Simulation summary

When a neutral In-on-Y antisite (site 2 of 2) in YIn3 in C2/m (36-atom cell) is calculated with DFT-PBEsol, the density of states within about 0.4 eV of the Fermi energy is 0.427 states/eV per atom. We ran DFT-PBEsol on substitutional iron on the cobalt site (Fe_Co) (site 5 of 7) in CoCu in P3m1 (x_Fe = 14.3%) and found that its density of states within about 0.4 eV of the Fermi energy is 0.807 states/eV per atom, its spin polarization ratio near the Fermi energy is -49.70 %, its net spin magnetisation per cell is 11.88 Bohr magnetons and its highest spin magnetic moment among all atomic sites is 2.256 Bohr magnetons. We ran SOGGA on substitutional arsenic on the iron site (As_Fe) in FeSn2 in Fmmm (1/12 substitution) and found that its density of states within about 0.4 eV of the Fermi energy is 0.674 states/eV per atom, its spin polarization ratio near the Fermi energy is 1.72 %, its net spin magnetisation per cell is 1.784 Bohr magnetons and its highest spin magnetic moment among all atomic sites is 2.090 Bohr magnetons. When Ta7VC8 in P-1 is calculated with DFT-PBEsol, the density of states within about 0.4 eV of the Fermi energy is 0.348 states/eV per atom.